[r2SCAN meta-GGA] +2 charge state of the peroxide created when holes self-trap in amorphous InGaZnO4 with its density lowered to 5.24 g/cm³, in a few-Å radius around an O site at the VB edge, original nearest neighbors Ga 1.88 Å, Zn 1.90 Å, In 2.06 Å (remark: a learned potential made the glass; not checked against measurements, and a related check on crystals missed; a single hole may be bound too weakly; one site in one model; the holes would rather be in the valence band): effective U of the defect = 0.14 eV
[r2SCAN+rVV10] GaCl3 on a clean silicon (100) surface, p(2×2) reconstruction with asymmetric (buckled) dimers, associative (non-dissociative) adsorption at 0.85 nm⁻² (remark: this method missed its lab check; partly dissociated, with a bond stretched by over 18%; counts from the monomer, though the vapour can be largely dimers; at best metastable, as a reacted form is lower in r2SCAN+rVV10): adsorbate binding energy E_b (more negative = stronger binding) = -2.61 eV
[optB88-vdW//PBE0-D3(BJ)] gas-phase reaction CF2CCHC(CF2)OH → CF2CCHC(CF2)O + H: ΔH_rxn at 298 K = 327.1 kJ mol⁻¹
[ωB97M-V//ωB97X-D3(BJ)] gas-phase dissociation TeH(OMe)⁺ → Te(OMe)⁺ + H (remark: not checked against measurements): energy change on dissociation at 0 K = 2.61 eV